DFT results

Formula & System & Theory & Remark & Intensity-weighted band center in the harmonic approximation [cm⁻¹] \\
\hline
hydroxylated α-cristobalite SiO$_2$(101) (single silanols, 4.9 OH/nm²) & band of the symmetric C-H stretch of CH3 bonded to Al (3 modes per cell) at the reacting site after the step O-SiMe3* + [AlMe2(OiPr)]2 → O-Al2Me3(OiPr)2* + SiMe4 (earlier: SiMe3(NMe2) binds at O-H and loses NMe2 as HNMe2), 1.6 nm² per periodic cell & rev-vdW-DF2 & such values missed their lab check in r2SCAN+rVV10; the product may have lower forms & 2908 \\